Computed values

Compound & Functional & Remark & Activation energy relative to the separately adsorbed reactants [eV] \\
\hline
cyclo[C(C(CH$_{2}$)$_{2}$)CH(O)CHC(C)CHCH](ads) + O(ads) → cyclo[C(C(CH)(CH$_{2}$))CH(O)CHC(C)CHCH](ads) + OH(ads) on Ru(0001) & optB88-vdW//rev-vdW-DF2 & the same calculation in rev-vdW-DF2 missed its lab check & 2.07 \\
reaction step from Al(CH$_{3}$)$_{3}$F* and MoOF$_{3}$* to Al(CH$_{3}$)$_{2}$F* and MoO(CH$_{3}$)F$_{3}$* on the Mo(110) facet & RPBE//rev-vdW-DF2 & a lower minimum lies just before the saddle; only an estimate, as no saddle converged; further bonds break past the saddle & 0.99 \\